Crystal, Symmetry, Case, Method, Result
orthorhombic CGeSi4, #20, -, TPSS, calculated Eg 0.39 eV
monoclinic Al3As2GaSb2, #6, -, WC, directionally averaged hole effective mass (harmonic mean) 0.147 m0
TiCoSi, Pnma, "(100) surface, 12.2 Å film", r2SCAN, electronic density of states near the Fermi level (within about 0.2 eV) 0.853 states/eV per atom
NbW4, I4/mmm, "neutral W vacancy (next to 8 W), 25-atom cell", PBEsol, electronic density of states near the Fermi level (within about 0.4 eV) 0.581 states/eV per atom